Computed values

At the LDA+U level, chromium gallium oxide (CrGa2O4) [P-3m1] shows a magnetization M of 0.49 μB/atom. At the DFT (PBEsol) level, intermetallic Nb2VCu [Ama2] shows a calculated band-gap energy of 0.00 eV.